Computed values

crystal	symmetry	system	method	remark	result
PdAgO2	P2/m	-	MACE-MPA-0 (machine-learned potential)	-	Voigt–Reuss–Hill shear modulus 22.88 GPa; Young's modulus (Voigt–Reuss–Hill average) 63.06 GPa; ν (Hill average) 0.378; longitudinal sound speed in the polycrystalline material 3.970 km s⁻¹; S-wave velocity of the polycrystalline material 1.757 km s⁻¹; Debye temperature from elastic constants 246.2 K
paramelaconite (Cu4O3)	-	O-site P (site 1 of 2), sublattice concentration 1/12	PBEsol+DMFT	-	maximum PM-phase persistent d-shell moment 0.771 μ_B; largest instantaneous d-shell magnetic moment 0.946 μ_B
tetragonal MoCr4	No. 87	neutral Mo monovacancy, calculated in a cell of 25 atoms	DFT (LDA)	doubtful: the average over energy may be far from the value at the Fermi level itself, and can even change the other way	near-Fermi-level density of states (DOS, window half-width ≈ 0.4 eV) 0.844 states/eV per atom
cubic Mo3Zn	No. 223	Mo-site W, sublattice concentration 1/24	PET-OMat-S (machine-learned potential)	-	substitution energy E_sub 0.21 eV
Ti2GaN MAX phase(10-10) surface	-	7.7 Å slab	DFT-HSE06	doubtful: it includes the strain energy of another functional's geometry	surface energy 2.70 J m-2
Mg3Zn4S5Se2	R3m	Sb substituting for Se (next to 4 Mg), 1 in 6	PBEsol+D3	doubtful: the moment doesn't fit the electron count, so bands are partly filled on this k-mesh	net μ_spin per cell 0.784 μ_B; largest local magnetic moment (spin contribution) 0.417 μ_B
tetragonal Ac3O4I	No. 123	I-site Se, sublattice concentration 1/4	DFT-r2SCAN	-	net μ_spin per cell 1 μ_B; largest local magnetic moment (spin contribution) 0.437 μ_B
monoclinic TaNi5	No. 12	-	vdW-DF3-opt2	-	near-Fermi-level density of states (DOS, window half-width ≈ 0.2 eV) 0.788 states/eV per atom
cubic BaF2	Fm-3m	(110) surface, 6.5 Å film	DFT-HSE06	-	ionization energy 7.59 eV
hexagonal ZnTiO3	-	Zn-site Hg, sublattice concentration 1/8	DFT-HSE06	-	substitution energy E_sub 3.27 eV
cubic MgTiZn2(110) surface	No. 225	8.9 Å slab	r2SCAN+D3(BJ)	-	surface energy 1.68 J m-2
tetragonal SrGa6	No. 123	neutral Ga monovacancy (5-fold site), calculated in a cell of 28 atoms	DFT-r2SCAN	-	near-Fermi-level density of states (DOS, window half-width ≈ 0.4 eV) 0.304 states/eV per atom
monoclinic BeAs2	No. 15	As-site Pb (site 2 of 5), sublattice concentration 1/16	DFT-r2SCAN	-	unit-cell parameter a 10.72 Å; b-axis length 10.81 Å; c 8.495 Å; mean distance between the dopant and its 4 nearest neighbours 2.599 Å; ΔV/V (per-atom volumes) 2.845 %
Al3PAs2	C2	-	DFT-HSE06	-	calculated minimum direct band gap 2.114 eV
orthorhombic Fe7Co	No. 47	-	r2SCAN+rVV10	-	near-Fermi-level density of states (DOS, window half-width ≈ 0.4 eV) 0.605 states/eV per atom; spin polarization near E_F -53.87 %; largest local magnetic moment (spin contribution) 2.896 μ_B
monoclinic Sn2Ge2SSe7	No. 6	neutral H interstitial defect, 24-atom cell, μ_i = μ_i(pure element)	rVV10	-	energy of formation -0.24 eV
Sc2Ni2Zn	-	film, in (010) orientation,, thickness ≈ 8 Å, indices referred to the ordered cell, Pt substituted for the outermost Ni	DFT-r2SCAN	-	near-Fermi-level density of states (DOS, window half-width ≈ 0.2 eV) 0.750 states/eV per atom; spin polarization near E_F 13.40 %; largest local magnetic moment (spin contribution) 0.208 μ_B
B2 PdCu	Pm-3m	Ga substituting for Pd, 1 in 16	vdW-DF3-opt2	-	near-Fermi-level density of states (DOS, window half-width ≈ 0.4 eV) 0.617 states/eV per atom
tetragonal Zr2Pd2InSb	No. 122	Pd-site Cu, sublattice concentration 1/8	DFT-PBEsol	-	substitution energy E_sub 1.56 eV
NbMo4	Fmmm	(010) surface, 6.7 Å film	DFT-HSE06	-	calculated VBM–CBM gap 0.00 eV
orthorhombic P4N6O	No. 58	-	DFT-HSE06	-	calculated width of the largest electronic gap close to E_F 6.042 eV; calculated electronic gap between occupied and empty levels 6.042 eV
tetragonal KNa2CrO4(100) surface	No. 121	8.6 Å slab	DFT-HSE06	-	ionization energy 5.42 eV
tetragonal ordered BaSe0.75Te0.25	No. 139	-	vdW-DF-C09	-	Voigt–Reuss–Hill shear modulus 22.13 GPa; Young's modulus (Voigt–Reuss–Hill average) 55.99 GPa; second-order elastic constant C11 97.82 GPa; second-order elastic constant C12 10.65 GPa; second-order elastic constant C13 10.67 GPa; second-order elastic constant C33 97.36 GPa
tetragonal YV2Pd9	No. 123	Pd-site Ag (site 2 of 4), sublattice concentration 1/18	DFT-PBEsol	-	near-Fermi-level density of states (DOS, window half-width ≈ 0.4 eV) 0.743 states/eV per atom; spin polarization near E_F 72.64 %; net μ_spin per cell 4.464 μ_B; largest local magnetic moment (spin contribution) 1.204 μ_B